one-shot HSE06 on r2SCAN+rVV10 orbitals and geometries gives a free-standing (100) film of 5 cation layers cut from cubic (Fm-3m) HfO2 (bare, held to its symmetry) (remark: not checked against measurements) a relative energy of the parent bulk polymorph, referenced to bulk monoclinic P21/c of 238.1 meV per cation.
one-shot HSE06 on r2SCAN+rVV10 orbitals and geometries gives a free-standing Hf0.5Zr0.5O2 slab (parent phase: non-polar orthorhombic Pbcn, orientation: (111), cation layers: 3) (indexed on a 4.9 × 5.7 × 5.2 Å cell, Hf and Zr in alternate planes, bare) (remark: not checked against measurements) a relative energy of the parent bulk polymorph, referenced to bulk monoclinic P21/c of 82.2 meV per cation.
r2SCAN+rVV10 gives a free-standing (111) film of 5 cation layers cut from polar orthorhombic (Pca21) ZrO2 (polar axis c, with 1 × (O replaced by 2 Cl) on each face per 46 Å² cell) (remark: not checked against measurements) a relative energy of the parent bulk polymorph, referenced to bulk monoclinic P21/c of 34.8 meV per cation.